Relaxed structures from a DFT study of a free-standing 2.97 nm thick (110) film of AuAl2 (Fm-3m); 14 atomic layers

They can include metastable forms, forms that only their symmetry keeps from distorting, and reference structures, such as a clean host or a free molecule. Many lattices were held, and may come from another functional.

A film (28 Al and 14 Au atoms), relaxed in PBEsol:
42
Lattice="4.2457 0 0 0 6.0043 0 0 0 42.6" pbc="T T F"
Au 0 0 7.582
Al 2.123 1.479 7.551
Al 2.123 4.525 7.551
Al 0 1.51 9.655
Au 2.123 3.002 9.669
Al 0 4.494 9.655
Au 0 0 11.771
Al 2.123 1.485 11.782
Al 2.123 4.519 11.782
Al 0 1.502 13.894
Au 2.123 3.002 13.884
Al 0 4.502 13.894
Au 0 0 16.013
Al 2.123 1.496 16.008
Al 2.123 4.508 16.008
Al 0 1.507 18.125
Au 2.123 3.002 18.122
Al 0 4.497 18.125
Au 0 0 20.242
Al 2.123 1.495 20.241
Al 2.123 4.51 20.241
Al 0 1.507 22.359
Au 2.123 3.002 22.358
Al 0 4.497 22.359
Au 0 0 24.478
Al 2.123 1.495 24.475
Al 2.123 4.509 24.475
Al 0 1.506 26.592
Au 2.123 3.002 26.587
Al 0 4.498 26.592
Au 0 0 28.716
Al 2.123 1.5 28.706
Al 2.123 4.505 28.706
Al 0 1.517 30.818
Au 2.123 3.002 30.829
Al 0 4.487 30.818
Au 0 0 32.931
Al 2.123 1.492 32.945
Al 2.123 4.512 32.945
Al 0 1.523 35.049
Au 2.123 3.002 35.018
Al 0 4.482 35.049

A film (28 Al and 14 Au atoms), relaxed in r2SCAN:
42
Lattice="4.2457 0 0 0 6.0043 0 0 0 42.6" pbc="T T F"
Al 2.123 1.485 7.547
Al 2.123 4.519 7.547
Au 0 0 7.587
Al 0 1.514 9.655
Au 2.123 3.002 9.668
Al 0 4.49 9.655
Au 0 0 11.763
Al 2.123 1.485 11.782
Al 2.123 4.519 11.782
Al 0 1.5 13.894
Au 2.123 3.002 13.882
Al 0 4.505 13.894
Au 0 0 16.011
Al 2.123 1.498 16.005
Al 2.123 4.506 16.005
Al 0 1.505 18.125
Au 2.123 3.002 18.123
Al 0 4.499 18.125
Au 0 0 20.245
Al 2.123 1.498 20.238
Al 2.123 4.506 20.238
Al 0 1.504 22.362
Au 2.123 3.002 22.355
Al 0 4.501 22.362
Au 0 0 24.477
Al 2.123 1.497 24.475
Al 2.123 4.507 24.475
Al 0 1.504 26.595
Au 2.123 3.002 26.589
Al 0 4.5 26.595
Au 0 0 28.718
Al 2.123 1.503 28.706
Al 2.123 4.502 28.706
Al 0 1.517 30.818
Au 2.123 3.002 30.837
Al 0 4.487 30.818
Au 0 0 32.932
Al 2.123 1.488 32.945
Al 2.123 4.517 32.945
Au 2.123 3.002 35.013
Al 0 1.517 35.053
Al 0 4.487 35.053
